HISS predicts that interstitial O near the interface of amorphous HfO2 on monolayer WSe2 (6.8 Å into the amorphous HfO2 from interface 2, bonded to 2 Hf + 1 O at charge 0, bonded to 3 Hf at charge -2) (remark: one site in one model; one charge is only metastable; its depth differs with its charge; the same calculation in HSE06 missed its lab check) has a transition level above valence band of monolayer WSe2 (0/-2) of -0.23 eV.